Calculated properties

Formula & Symmetry & System & Theory & Remark & Result \\
\hline
TiN(100) surface, no adsorbates or surface termination groups & - & reaction Ti(OiPr)4 → Ti(OiPr)3* + OiPr* (dissociative adsorption), surface supercell of 1.16 nm² & rev-vdW-DF2//r²SCAN+rVV10 & not checked against measurements; a structure isn't fully relaxed & reaction energy relative to the separated reactants -2.64 eV \\
In-Ga-Zn oxide (amorphous, 1:1:2 metal atomic ratio) & - & O atom (neighbours Zn at 1.98 Å (which has 4 O), Zn at 2.00 Å (4 O), In at 2.15 Å (5 O), In at 2.25 Å (6 O); 2.56 Å from the defect) at an O vacancy (charge 0; the missing O was bonded to 1 In and 2 Zn; nearest metals Zn at 1.6 Å, Zn at 1.6 Å, In at 2.1 Å, Zn at 2.8 Å and In at 3.0 Å), 1 eV broadening applied, energy calibrant: measured ZnO peak & r²SCAN with a full core hole & such values missed their lab check; a learned potential made the glass & O K-edge onset energy (σ = 0.25 Mb) 531.36 eV; centroid energy of the O K-edge absorption spectrum between 528 and 548 eV 538.39 eV; photon energy of the 1st of 2 absorption maxima at the oxygen K edge 533.8 eV; energy position of oxygen K-edge XANES peak 2 of 2 537.5 eV \\
interstitial O beneath the Si-terminated (101̄1) surface of hexagonal MoSi₂ & - & adsorbate density 9.8 O nm⁻² (7/cell), lowest-energy position of the weakest-bound atom for depths from 2.15 to 4.3 Å, remaining adsorbates on the surface & RPBE on rescaled rev-vdW-DF2 geometries & the same calculation in rev-vdW-DF2 missed its lab check on pure metals; the layer reconstructs the surface, and other reconstructions may be lower & energy relative to the O adatom 3.57 eV \\
amorphous In-Ga-O with In:Ga = 1:2 & - & Ga atom (bonded to 4 O at 1.81 to 1.86 Å), defect-free, melt-quenched sample 7 & LAK on r²SCAN geometries & such values missed their lab check; a learned potential made the glass; the sign means little, as η is near 1 & quadrupole interaction constant C_Q of the ⁷¹Ga nucleus 11.5 MHz \\
In on 1L 1T-ZrS₂ (one adsorbed atom) & - & - & transition-state theory on rev-vdW-DF2 with r²SCAN+rVV10's prefactor & the same calculation in r2SCAN+rVV10 missed its lab check on barriers; only a scale, as the barrier is under 3 kT & per-path rate constant for hopping in the lowest-barrier direction at 250 °C 1.2e+11 s⁻¹; per-path rate constant for hopping in the lowest-barrier direction at 400 °C 2e+11 s⁻¹ \\
Pd at the Mo/β-Si₃N₄ coincidence phase boundary, (110) plane of Mo against (0001) plane of β-Si₃N₄ & - & A = 1.05 nm² per solute, coincidence lattice of 15:2 surface meshes, azimuthal rotation 19.5°, Si₃N₄ strained by 3.6% and 1.5% & RPBE & the same calculation in r2SCAN missed its lab check; an idealized interface, with no sites tried inside the Si3N4; the fracture surfaces are metastable; the parted face has a broken bond, near which the guest sits; includes a transfer of charge that parted faces wouldn't have & Rice-Wang strengthening energy per solute atom (positive = strengthening, negative = embrittling), solute remaining on the Si₃N₄ surface 0.37 eV \\
amorphous Ga-Zn-O with Ga:Zn = 1:5 & - & O atom (bonded to 4 Zn; 3.57 Å from the defect) at an O vacancy (charge +2; the missing O was bonded to 2 Ga and 1 Zn; nearest metals Ga at 2.1 Å, Zn at 2.6 Å, Zn at 3.0 Å, Ga at 3.3 Å and Zn at 3.4 Å) & HSE06 on r²SCAN geometries & such values missed their lab check; a learned potential made the glass & NQCC C_Q for ¹⁷O -1.44 MHz \\
(0001)-oriented LaF₃ surface & - & ligand transfer F* + SOCl2 → Cl* + SOFCl, which hands Cl to a top La atom (originally bonded to 9 F), cell area 1.33 nm² & r²SCAN+rVV10 & not checked against measurements & adsorption energy of the unreacted molecule (negative = exothermic) -0.76 eV; overall reaction energy, separated reactants to separated products -0.21 eV; E(adsorbed products) − E(separated reactants) -0.70 eV; energy of the desorbed gaseous product relative to its adsorbed state 0.50 eV \\
BiSbTe3 & P2/m & As on Te's site, an ordered alloy, on the 2n site with 1 Sb + 2 Bi neighbours at a mean 3.04 Å, with the pure elements as reservoirs & rev-vdW-DF2 with HSE06 band edges & an unsure finite-size correction; not checked against measurements & midgap formation energy 0.48 eV; lowest-formation-energy charge state at midgap -1 e \\
tetragonal SrTiO3 & I4/mcm & Tc on Ti's site, charge +2, spin 1/2, about C1 symmetry, nucleus: Ti with 6 O at 1.89 to 2.01 Å, 3.94 Å from the atom with the most spin & r²SCAN on HSE06 geometries & some of the distortion may be the host's own & net unpaired spin inside the atomic Voronoi polyhedron 0.008 electrons \\
amorphous InGaZnO₄ with a low mass density of 4.75 g cm⁻³ & - & O atom (neighbours Ga at 1.86 Å (which has 4 O), Ga at 1.87 Å (4 O), In at 2.17 Å (5 O); 2.55 Å from the defect) at an O vacancy (charge +2; the missing O was bonded to 3 In and 1 Ga; nearest metals In at 2.0 Å, In at 2.2 Å, Ga at 2.4 Å, In at 2.8 Å and Zn at 3.6 Å), 1 eV broadening applied, energy calibrant: measured ZnO peak & r²SCAN with half a core hole & such values missed their lab check; a learned potential made the glass; includes a lasting rearrangement of the glass & O K-edge onset energy (σ = 0.25 Mb) 532.38 eV; centroid energy of the O K-edge absorption spectrum between 528 and 548 eV 538.90 eV; photon energy of the 1st of 3 absorption maxima at the oxygen K edge 534.8 eV; energy position of oxygen K-edge XANES peak 2 of 3 537.8 eV; E_peak (O K-edge absorption, peak 3 of 3) 543.5 eV \\
the reaction SiH2Cl2* → SiH2Cl* + Cl* on Si-terminated CoSi2(111) precovered with 1.8 PF3 per nm² & - & 1.12 nm² cell & r²SCAN+rVV10//rev-vdW-DF2 & the same calculation in rev-vdW-DF2 missed its lab check on clean surfaces' barriers & Ea from the adsorbed reactant 0.75 eV; reverse reaction barrier with respect to separately adsorbed products 1.49 eV; apparent activation energy relative to the gas-phase reactant 0.32 eV \\
Ge(001)-(2×1) with all other surface sites capped by H & - & reaction Si3H8(g) → Si2H5* + SiH3* (dissociative adsorption; Si2H5 goes to the Ge atom and SiH3 to the Sn atom) at the two atoms of one dimer (bare Ge and bare Sn), surface supercell of 2.56 nm² & HSE06-D3(BJ)//r²SCAN+rVV10 & r2SCAN+rVV10 missed its lab check on barriers; one fragment hasn't reached its own site & Ea from the adsorbed state 0.30 eV; transition state energy with respect to the isolated reactants -0.50 eV; overall energy barrier (largest rise from any state to a later one) 0.30 eV \\
substrate-free Hf₀.₅Zr₀.₅O₂ film with a thickness of 6 cation layers, cut parallel to the (111) plane of the polar Pca21 crystal & - & polar axis c, Hf and Zr in alternate planes, with 1 × (OH⁻ added on the positive face and H⁺ added on the negative face), doped with 1 Ti for Hf per 45 Å² cell, dopants in the outermost cation layer at the polarization's negative face & r²SCAN on r²SCAN+rVV10 geometries & not checked against measurements; sensitive to the arrangement of H & Δ[E_vac(+P face) − E_vac(−P face)] on doping -0.12 eV \\
ferroelectric lithium tantalate & - & substitutional palladium on the tantalum site (Pd_Ta) & DFT (r2SCAN) & - & Pd–O nearest-neighbour bond length for charge -4 2.16 angstrom; displacement of Pd from the lattice site in charge state -4 0.10 angstrom; Pd–O nearest-neighbour bond length for charge -5 2.19 angstrom; displacement of Pd from the lattice site in charge state -5 0.07 angstrom \\
gaseous MoCl3(NCMe) & - & name: (acetonitrile)trichloromolybdenum & binary-encounter-Bethe (BEB) theory on G0W0 levels//ωB97X-D3(BJ) & not checked against measurements & total electron-impact ionization cross section at 10 eV 0.405 Å²; total electron-impact ionization cross section at 12 eV 1.40 Å²; total electron-impact ionization cross section at 15 eV 4.74 Å²; total electron-impact ionization cross section at 20 eV 10.0 Å²; total electron-impact ionization cross section at 30 eV 17.1 Å²; total electron-impact ionization cross section at 50 eV 22.4 Å² \\
m-ZrO₂ (space group P21/c) with substitutional Y at 6.25% of cation sites and H at 3.12% of anion sites & - & fully relaxed, single Zr₃₀Y₂O₆₂H₂ SQS & r²SCAN+rVV10 & - & CN_eff(H) 2.9; average first-shell bond length of H 2.139 angstrom \\
amorphous In-Ga-O with In:Ga = 2:1 & - & In atom (with a share of the trapped electrons; neighbours O at 2.08, 2.11, 2.50 and 2.56 Å; nearest metal In at 2.97 Å; 1.64 Å from the defect) at an O vacancy (charge 0; the missing O was bonded to 4 In; nearest metals In at 1.6 Å, In at 2.2 Å, In at 2.2 Å, In at 2.6 Å and In at 3.6 Å) & LAK on r²SCAN geometries & such values missed their lab check, which had only other elements; a learned potential made the glass & ¹¹⁵In C_Q 395 MHz; quadrupolar asymmetry parameter ηQ 0.40 \\
interstitial H near the interface of HfO2 on Ge(001) & - & 0.4 Å into the Ge from interface 2, the lower (001) face of Ge against HfO2, bonded to 1 O at charge +1, bonded to 1 O at charge -1 & hybrid DFT (HSE06) & one site in one model; its depth differs with its charge & net spin polarization N↑ − N↓ in charge state +1 0.00 μB; nearest-neighbor distance of the H atom, to O, charge state +1 0.987 angstrom; IAO charge on the hydrogen atom (q = +1) 0.39 e \\
Si dangling bond (backed by three C) with added O near the interface of nitrided SiO2 on the polar faces of 4H-SiC & - & nitrided SiO₂/4H-SiC interface 1 (Si face, (0001)), 0.7 Å into the 4H-SiC & HISS & one site in one model; a metastable level in HSE06; a lower structure may be missing; the passivant also bonds to other atoms; a nearby site is lower; a lower state of another sort isn't counted; the same calculation in HSE06 missed its lab check & position of the +1/0 charge transition level relative to the valence-band maximum of 4H-SiC 0.11 eV \\
rhombohedral yttrium oxyfluoride & R3̄m & substitutional chromium on the yttrium site (Cr_Y) & r²SCAN with HSE06 band edges & less sure for a partly filled d or f shell; a charge may not be stable; the carriers may be the host's own; the host's gap may be too narrow; this method missed its lab check & ε(3-/2-) − Ev 6.62 eV; Ec − ε(3-/2-) 0.02 eV \\
thermal ALD of Ru on Ru(10-11) from Ru(CH2CHCHCH2)(PhEt), then O3, then H2 & - & doses: 10 Pa for 2 s then 100 Pa for 10 s then 100 Pa for 10 s, with 5 s purges, PhEt: ethylbenzene & a mean-field microkinetic model on RPBE//rev-vdW-DF2 (worse than guessing on published processes) & this model missed its lab check; the precursor already loosens a ligand as it lands; the model has no sink for the precursor's carbon, so any that stays limits growth; saturation is unsure, as dense layers rebuild the surface; near this end, the lack of growth may be false, as a ligand can't leave in the model; near this end, the cycles swing, perhaps falsely, and their mean is taken & T_min of the ALD window (scan range 50–400 °C) 75 °C \\
amorphous Ga-Zn-O with Ga:Zn = 1:2 & - & O atom (bonded to 4 Zn; 3.73 Å from the defect) at an O vacancy holding two H (charge +2; as one H on metal and a hydroxyl; the missing O was bonded to 1 Ga and 3 Zn; nearest metals Ga at 1.7 Å, Zn at 2.3 Å, Zn at 2.8 Å, Zn at 3.0 Å and Zn at 3.4 Å) & DFT (r2SCAN) & not checked against measurements; a learned potential made the glass; without the cell's charged background, about 0.2 eV higher per unit of positive charge; with the core hole its sign may differ & initial-state O 1s core-level shift (CLS) from the mean O binding energy in the defect-free film 0.15 eV; defect-induced initial-state shift in the O 1s binding energy of the same atom 0.24 eV \\
amorphous SiO₂ with a surface OH density of 4.1 nm⁻² & - & band of the symmetric Si-Cl stretch of Cl bonded to Si (one mode per cell) at the reacting site after the step O-H* + SiCl4 → O-SiCl3* + HCl, simulation cell of 1.5 nm² & DFT (PBEsol) & such values missed their lab check in r2SCAN+rVV10; one small patch, and a learned potential made the glass; another conformer than in r2SCAN+rVV10; the product may have lower forms; less sure, as it couples to atoms that were held & harmonic vibrational wavenumber ν̃ 442 cm^-1 \\
Si(001)/SiO₂ interface & - & Si dangling bond (backed by three Si, a centre of the Pb family) near the interface, 0.9 Å into the Si from interface 1, total charge 0, reaction: Si-H + HF → Si-F + H2 & r²SCAN+rVV10 & one path at one site in one model; not checked against measurements & activation barrier in the forward direction 1.42 eV; energy of the transition state relative to the final state 2.23 eV; reaction energy ΔEr (EFS − EIS) -0.82 eV \\
clean Al(111) & - & surface Al atom (bonded to 8 Al, and to O of the adsorbate; 0.2 Å above the adsorbate-free surface's top heavy atom) beside intact adsorbed HCOOH, at a coverage of 0.91/nm² & r²SCAN ΔSCF on r²SCAN+rVV10 geometries & its lab check passed, but had no case like this & EB(Al 2p3/2) (EF = 0, calibrated to one experimental line) 73.11 eV; binding energy offset of the aluminum 2p3/2 photoemission peak from the substrate's own peak 0.45 eV; Al 2p3/2 XPS shift due to initial-state effects, measured from the substrate's own peak 0.40 eV; Al 2p3/2 core-level shift from the substrate line (final-state part only) 0.05 eV \\
hexagonal tungsten carbide & P6̄m2 & isostructural with WC, stretched biaxially to equal strains in the (101̄0) plane, thickness free to change & RPBE & - & mean in-plane Cauchy stress at a biaxial strain of 0.8% 6.60 GPa; mean in-plane Cauchy stress at a biaxial strain of 2% 15.8 GPa; mean in-plane Cauchy stress at a biaxial strain of 4% 29.2 GPa; mean in-plane Cauchy stress at a biaxial strain of 6% 40.2 GPa; mean in-plane Cauchy stress at a biaxial strain of 8% 49.0 GPa; mean in-plane Cauchy stress at a biaxial strain of 10% 55.5 GPa \\
zinc-blende InP & F-43m & P on In's site next to a vacancy of In, charge -1, Cs symmetry, local vibrational mode: the 2nd highest of 10 found about its light atoms & RPBE at r²SCAN's lattice & further local modes may be missing & harmonic vibrational frequency (64-site supercell, single k-point) 365 cm^-1 \\
hydroxylated monoclinic ZrO₂(001) surface (7.5 bridging OH/nm²) & - & Si atom (in C3H9Si; bonded to 3 C, and to O of the surface) of the adsorbed product of the step O-H* + SiMe3(NMe2) → O-SiMe3* + HNMe2, at a coverage of 0.93/nm² & HSE06 ΔSCF on r²SCAN+rVV10 geometries & not checked against measurements; the product may have lower forms & Si 2p3/2 XPS chemical shift vs. Si bonded to N and 3 C in gas-phase DMATMS -0.33 eV \\
reaction Rh(C2H4)2(acac)(g) + 47/4 O2(g) → Rh(s) + 9 CO2(g) + 15/2 H2O(g) & - & acac: acetylacetonate & rev-vdW-DF2 & this method missed its lab check, putting depositions too far uphill & reaction energy without zero-point or thermal corrections -49.23 eV; reaction free energy at 200 °C with each gas at 1 bar -51.22 eV; reaction free energy at 300 °C with each gas at 1 bar -51.68 eV; reaction free energy at 400 °C with each gas at 1 bar -52.15 eV \\
the aqueous cleavage of the Si-H bond of Si-H at a corner of a ten-atom cage cut from silicon and capped with H, as on a (111) face (a cluster model of silicon) by water (helped by NH3) & - & 3 further explicit waters, etchant at 1 mol/L, associative path & ωB97M-V/SMD//B3LYP-D4 & this method missed its lab check; the change with temperature is unreliable & Gibbs free energy barrier at 80 °C (largest rise from the reactants or any preceding minimum) 126.4 kJ/mol; decadic logarithm of the Eyring–Polanyi rate per bond in s⁻¹ at 80 °C with etchant at 1 mol dm⁻³ -5.8 \\
Ru on the Sc site at the coincidence interface between Al₃Sc(111) and O-terminated α-quartz SiO₂(0001) & - & solute substitution for Sc at a distance of 1.3 Å from the interface plane, one solute per 0.87 nm², 3:4 surface-cell coincidence, 30° rotation, strain on SiO₂ 1.7% and 1.7% & DFT (r2SCAN) & not checked against measurements; an idealized interface, with no sites tried inside the SiO2; the partner has distorted; a lower structure may exist; the solute relaxes over 1 Å off that site & solute segregation energy, referenced to a substitutional site in bulk Al₃Sc (negative values favour segregation) 0.22 eV \\